Computed values

Calculations on antisite Ca on the Al sublattice (Ca_{Al}) in monocalcium aluminate (CaAl2O4) (P2_1/m) (Wyck. 2e, frac. coords 0.35 0.25 0.87, defect's lowest-energy growth limit) with r²SCAN with HSE06 band edges (remark: further charges may be stable) yield a formation energy with Fermi level in mid gap of 1.19 eV.
With GW (G0W0 from r²SCAN), we obtain for Cu3TaTe3Se (R3m) a calculated least direct gap of 2.46 eV, a calculated band gap with spin-orbit coupling of 1.83 eV and a calculated least direct gap with spin-orbit coupling of 2.39 eV.
Calculations on SrZrPt (P4/nmm) with r2SCAN yield a field gradient Vzz (Pt) of -17.3 ×10²¹ V/m² and a field gradient's asymmetry (Pt) of 0.00.
With r²SCAN+SOC, we obtain for WMn2Pt9 (P4/mmm) an orbital moments (spins along c, Mn) of 0.026 μB and an orbital moments (spins along [110], Mn) of 0.029 μB.